We ran HSE06 on N$_\text{O}$ in indium gallium zinc oxide (InGaZnO$_4$) in P2/m (Ga and Zn ordered in rows, charge 0, spin 1/2, on the O site with 2 Ga and 2 Zn at a mean 2.03 Å, about Cs symmetry, nucleus: Zn with 1 N at 1.98 Å and 3 O at 1.98 to 2.00 Å, 1.98 Å from the atom with the most spin) (remark: the isotropic part lacks core polarization) and found that its isotropic ⁶⁷Zn hyperfine coupling a is -23.3 MHz and its axial ⁶⁷Zn hyperfine coupling b (A∥ = a + 2b) is -1.39 MHz.

When an ordered monolayer of the sulfonic acid C4H10O3S (R-SO3H → RSO3* + ½ H2, R = butyl) on clean W(110) (molecules packed at 4.04 per nm², 2 to a cell) is calculated with rev-vdW-DF2 (remark: not checked against measurements), the reaction energy per molecule (from the uncoated surface and the gas, negative if favourable) is -2.70 eV, the reaction energy per area (from the uncoated surface and the gas, negative if favourable) is -10.9 eV/nm² and the work function of the uncoated surface is 5.07 eV.

We ran rev-vdW-DF2 on the reaction CH$_2$CH* + O* → C$_2$H$_2$* + OH* on the Pt(111) surface (remark: this method missed its lab check) and found that its activation barrier from the separately adsorbed reactants is 1.21 eV.

We ran optB88-vdW//rev-vdW-DF2 on Ti(CH$_3$)Cl$_3$_ad → Ti(CH$_2$)Cl$_3$_ad + H_ad on Al-terminated γ-TiAl (110) (remark: this method puts whole depositions too far uphill) and found that its reaction energy (each species adsorbed separately) is 0.09 eV.

When gaseous YF2⁻ (singlet, anion of: yttrium difluoride) is calculated with ωB97X-D3(BJ), the Hirshfeld charge on the Y atom is -0.18 e and the Hirshfeld charge on each F atom is -0.41 e.

When a free-standing 0.64 nm thick (001) film of RhSi in Pnma (8 atomic layers, both faces Si-terminated and cut 0.93 Å above the next Rh layer, 300 K, current along [100]) is calculated with RPBE on rescaled r²SCAN geometries (remark: not checked against measurements), the ballistic conductance per width is 2.66 G₀/nm, the ballistic conductance per cross-sectional area is 0.320 ×10¹⁵ S/m², the ratio to the bulk's ballistic conductance per area is 2.77 and the ratio to the bulk's conductivity (at the same constant relaxation time) is 4.70.

We ran ωB97X-D3(BJ) on gaseous YCl2I⁻ (doublet, anion of: dichloroiodoyttrium) and found that its harmonic wavenumber (mode 1 of 6 in ascending order) is 42 cm-1, its harmonic wavenumber (mode 2 of 6 in ascending order) is 54 cm-1, its harmonic wavenumber (mode 3 of 6 in ascending order) is 69 cm-1, its harmonic wavenumber (mode 4 of 6 in ascending order) is 186 cm-1, its harmonic wavenumber (mode 5 of 6 in ascending order) is 311 cm-1 and its harmonic wavenumber (mode 6 of 6 in ascending order) is 330 cm-1.

When the H-decorated Σ9 (221)[1$\bar{1}$0] symmetric tilt grain boundary in fcc Rh (interstitially segregated, 4.62 solute atoms per square nanometre) is calculated with PBEsol + Landauer transport (remark: the same calculation in r2SCAN missed its lab check on pure metals' clean boundaries; may not be converged), the specific resistance added to the clean boundary's is 0.005 fΩ m², the specific resistance is 0.412 fΩ m², the mean electron reflection probability is 48.0 % and the Landauer conductance per area is 1.166 ×10¹⁵ S/m².

When CH3C adsorbed on Si-terminated ZrSi2(021) (axes c < a < b) is calculated with r²SCAN+rVV10//rev-vdW-DF2 (remark: the same calculation in rev-vdW-DF2 missed its lab check), the formation energy (against CH4(g) and H2(g)) is 1.62 eV.

When a Si dangling bond (backed by three C) near the interface of SiO2 on 4H-SiC(1-100) (0.2 Å into the 4H-SiC from interface 1, total charge 0, reaction: Si• + H2 → Si-H + H) is calculated with r²SCAN (remark: one path at one site in one model; the end was held apart, and is no minimum; a doubtful saddle; no saddle lies above both ends; the same calculation in HSE06 missed its lab check), the reverse barrier is 0.00 eV.

When the reaction O-H* + Mo(MeCp)(CO)2(NO) → O-Mo(CO)2(NO)* + MeCpH (Mo(MeCp)(CO)2(NO) = dicarbonyl(methylcyclopentadienyl)(nitrosyl)molybdenum) at a full inhibitor layer of bis(dimethylamino)dimethylsilane (bound by SiMe2(NMe2)2 + H* → SiC4H12N* + C2H7N; 1.8 per nm²) on amorphous Al2O3 with 7.2 OH per nm² (1.11 nm² cell, gas at 10 Pa) is calculated with transition-state theory on HSE06-D3(BJ)//r²SCAN+rVV10 (remark: not checked against measurements; an unconfirmed saddle; one patch of a glass that a learned potential made; the slab has a lower form; with estimated vibrations), the log10 of the net rate per site in s⁻¹, ignoring competing reactions (150 °C) is -22.4, the log10 of the net rate per site in s⁻¹, ignoring competing reactions (250 °C) is -18.6 and the log10 of the net rate per site in s⁻¹, ignoring competing reactions (350 °C) is -15.9.

We ran ωB97M-V/SMD//B3LYP-D4 on Si–N bond cleavage by F⁻ in the silicon nitride cluster model Si(NH2)3-NHSi(OH)3 in aqueous solution (microsolvated by 3 extra waters, 1 mol/L etchant, associative route) (remark: this method missed its lab check) and found that its Gibbs energy of the reactant complex relative to the separated reactants (25 °C) is 21.1 kJ/mol, its Gibbs energy of the first transition state relative to the separated reactants (Si-F forms, 25 °C) is 50.0 kJ/mol, its Gibbs energy of the first intermediate relative to the separated reactants (adduct, 25 °C) is 41.5 kJ/mol, its Gibbs energy of the second intermediate relative to the separated reactants (adduct, 25 °C) is 7.2 kJ/mol, its Gibbs energy of the third transition state relative to the separated reactants (H transfer, 25 °C) is 47.9 kJ/mol and its Gibbs energy of the third intermediate relative to the separated reactants (adduct, 25 °C) is 34.8 kJ/mol.